First-principles data

- tetragonal ordered Cs0.5Rb0.5CdSb (P4mm, no. 99): PBEsol (remark: without LO-TO splitting) highest-frequency Γ mode without LO–TO splitting 140 cm-1
- cubic Cs2LiYI6 (Fm-3m, no. 225): LDA (remark: without LO-TO splitting) highest-frequency Γ mode without LO–TO splitting 228 cm-1
- Ga3AlNAs3 (Amm2): r2SCAN (remark: without LO-TO splitting) highest-frequency Γ mode without LO–TO splitting 484 cm-1
- GaNbO4 (F-43m): WC (remark: without LO-TO splitting) highest-frequency Γ mode without LO–TO splitting 1007 cm-1
- tetragonal V2MoSi2 (P4/mbm, no. 127): MACE-MPA-0 (machine-learned potential) (remark: without LO-TO splitting) highest-frequency Γ mode without LO–TO splitting 459 cm-1
- monoclinic Ti2TaW5 (C2/m, no. 12), biaxially strained by +4.5% in the (001) plane, cell otherwise fixed: EAM (force field) (remark: without LO-TO splitting) highest-frequency Γ mode without LO–TO splitting 257 cm-1
- Hg2GeSiAs4 (I-4), +2% uniaxial strain along [001]: SOGGA (remark: without LO-TO splitting) highest-frequency Γ mode without LO–TO splitting 366 cm-1
- monoclinic K2CaSn2S4 (C2/m, no. 12): PBEsol (remark: without LO-TO splitting) highest-frequency Γ mode without LO–TO splitting 311 cm-1
- In2Ga2PAs3 (P3m1): r2SCAN (remark: without LO-TO splitting) highest-frequency Γ mode without LO–TO splitting 330 cm-1
- cubic MnFe2Al (Fm-3m, no. 225): PBEsol (remark: not the ground state; without LO-TO splitting) highest-frequency Γ mode without LO–TO splitting 386 cm-1
- rhombohedral Cs2K2ZnAs2 (R-3m, no. 166), in the Cs2K2ZnSb2 lattice: HSE06 (remark: without LO-TO splitting) highest-frequency Γ mode without LO–TO splitting 285 cm-1
- trigonal ordered Sn0.75Ge0.25S0.5Se1.5 (P3m1, no. 156), under biaxial strain of -0.8% in the (0001) plane: rVV10 (remark: without LO-TO splitting) highest-frequency Γ mode without LO–TO splitting 302 cm-1
- rhombohedral Ag3SbTe3 (R3c, no. 161): r2SCAN (remark: without LO-TO splitting) highest-frequency Γ mode without LO–TO splitting 168 cm-1
- CrB-type NbB (Cmcm), +1.6% biaxial strain in the (001) plane, other dimensions held: PBEsol (remark: without LO-TO splitting) highest-frequency Γ mode without LO–TO splitting 616 cm-1
- MgLaNiSi2 (I-4m2): PBEsol (remark: without LO-TO splitting) highest-frequency Γ mode without LO–TO splitting 399 cm-1
- In8P7As (F-43m): PET-MAD-S 1.6+D3(BJ) (machine-learned potential) (remark: without LO-TO splitting) highest-frequency Γ mode without LO–TO splitting 323 cm-1